half-Heusler ZrCoSb (110), film thickness 10.8 Å | DFT-PBE | IP: 3.95 eV
Ga$_2$AlAs$_3$ (010) [#44], film thickness 6.1 Å | DFT (LDA) | IP: 5.45 eV
CdGeI$_4$ [#6], sheet, 1-layer-thick film | HSE06@PBE | IP: 6.30 eV
wurtzite InN [P63mc], (10-10) surface, 15.5 Å film | optB88-vdW | IP: 5.28 eV
GeTe (germanium telluride), (11-20) film, roughly 8 Å in thickness, outermost Ge sites occupied by Pb | r²SCAN+rVV10 | IP: 4.33 eV
MnBiSbTe4, sheet | DFT-PBEsol | IP: 4.48 eV
tetragonal zirconia (100), film thickness 5.4 Å | DFT-PBE | IP: 4.83 eV
YSc$_2$AlN$_4$ (11$\bar{2}$0) [#160], film thickness 7.9 Å | DFT-PBE | IP: 3.15 eV
BiP$_2$V$_3$C$_6$, sheet | DFT-r2SCAN (remark: doubtful) | IP: 5.99 eV
Ga$_6$Te$_3$SeS$_2$, $\mathrm{V_{S}}^{×}$ in a sheet, 36 atoms/cell | PW91 (remark: doubtful) | IP: 5.30 eV
Hg (mercury) [#229], (001) slab, film thickness 3.8 Å | DFT-PBE | IP: 5.50 eV
Ge4Si [C2/m], (100) surface, 11.4 Å film, hydrogen-capped | HSEsol (remark: doubtful: the cell's symmetry or starting geometry may have kept it from a lower structure) | IP: 5.01 eV
Cd$_3$Zn$_2$S$_3$Se$_2$ (11$\bar{2}$0) [#160], film thickness 4.1 Å | DFT (LDA) | IP: 6.19 eV
WMoO$_4$ [#8], sheet, 1-layer-thick film | DFT-PBE | IP: 6.65 eV
Ag$_2$S (silver sulfide) [#63], (010) slab, film thickness 6.9 Å | HSE06@PBE | IP: 6.79 eV
PbGeO$_4$ (010) [#65], film thickness 10.3 Å | DFT-PBE | IP: 7.13 eV
GaP (gallium phosphide), (110) slab, film thickness 7.8 Å | DFT-PBE | IP: 5.37 eV; vs experimental value: ionisation energy = 5.98 eV (single crystal, (110) face, 1x1 surface)
cubic boron nitride (110), film thickness 7.7 Å | DFT-PBE | IP: 6.58 eV
GaTe (gallium telluride), sheet | DFT-PBEsol | IP: 4.99 eV
Hf$_2$ZrSeS$_5$, sheet | DFT-PBEsol | IP: 6.14 eV
K$_2$MnF$_4$ (potassium tetrafluoromanganate(II)) [#139], (001) slab, film thickness 19.7 Å | DFT-PBEsol | IP: 2.04 eV
In$_2$SeS [#8], sheet, thickness of 2 layers | PBE+D3(BJ) (remark: doubtful) | IP: 5.77 eV
monoclinic silver carbonate (001), film thickness 15.0 Å | HSE06@PBE | IP: 7.28 eV
Bi$_2$Te$_2$Se, $\mathrm{Te_{Se}}^{×}$ in a sheet, 35-atom simulation cell, biaxially strained in-plane by -1% | DFT (LDA) | IP: 5.51 eV
In$_3$PAs$_2$ (110) [#20], film thickness 11.4 Å | DFT-PBEsol | IP: 4.95 eV
InTe (indium monotelluride) [#140], (101) slab, film thickness 10.8 Å | HSEsol | IP: 4.38 eV
SiGeO$_4$ (110) [#109], film thickness 4.3 Å | DFT-PBE | IP: 8.90 eV
BaCl$_2$ (barium chloride), (10-10) film, approximately 14 Å thick | DFT-r2SCAN | IP: 7.18 eV
GaNbO$_4$ (gallium niobate) [#12], (100) slab, film thickness 17.9 Å | HSE06@PBE | IP: 8.94 eV
ScAlO$_3$ (scandium aluminate) [#161], (11$\bar{2}$0) slab, film thickness 10.2 Å | r²SCAN0 | IP: 8.39 eV
β-GaSe [P63/mmc], sheet, 2 layers | r²SCAN+D4 | IP: 5.74 eV; vs experimental value: GaSe (phase not stated): ionisation energy = 5.4 eV
Sb2SSeTe [P21/m], (010) surface, 4.1 Å film | rVV10 | IP: 5.32 eV